- AlN, C-on-Al substitution (C(Al)), total spin moment of 1 μB in the +2 charge state and 0 μB in the +1 charge state: r²SCAN (remark: one vibration describes it poorly; one charge would lose its carrier to a band; from an extrapolated curve; such barriers missed their lab check, and real ones can be far lower) Marcus capture barrier (hole capture at charge +1) 0.46 eV
- α-cristobalite SiO2(101) with 4.9 single silanols per nm², band of the Si-O stretch of OH bonded to Si (mixed with the bend of OH bonded to Si; motion of the slab's own bonds; the lower in wavenumber of 2 such; one mode per cell) at the reacting site before the step Zr-O-H* + Hf(NMe2)4 → Zr-O-Hf(NMe2)3* + HNMe2 (earlier: ZrCl4 binds at O-H and loses Cl as HCl, then H2O replaces the grafted group's Cl with OH, releasing HCl (three times)), 1.6 nm² cell: rev-vdW-DF2 (remark: such values missed their lab check in r2SCAN+rVV10) harmonic wavenumber 909 cm-1